Simulation summary

crystal & space group & functional & volume per atom [Å³ per atom] \\
\hline
TiNiZnIn & F$\bar{4}$3m & hybrid DFT (HSE06) & 15.1 \\
ordered BeZn$_{0.5}$Cd$_{1.5}$Te$_3$ & P1 & SevenNet-0 (machine-learned potential) & 30.0 \\
LiAu$_2$Sn & Fm$\bar{3}$m & HISS+SOC & 17.8 \\
Mg$_2$RuSn & P6$_3$/mmc & DFT (r2SCAN) & 19.3 \\